According to DFT-PBE, a neutral Si-on-C antisite (next to 1 Si and 3 Ta) in TaSiC2 in P63mc (32-atom cell) has a near-Fermi-level density of states (DOS, window half-width ≈ 0.4 eV) of 0.306 states/eV per atom.
According to DFT-PBEsol, the (111) face of Cu3Au-type MnNi3 (6.2 Å thick layer) has a near-Fermi-level density of states (DOS, window half-width ≈ 0.2 eV) of 1.323 states/eV per atom, a spin polarisation in the vicinity of the Fermi level of -35.54 % and a largest atomic spin magnetic moment of 3.646 Bohr magnetons.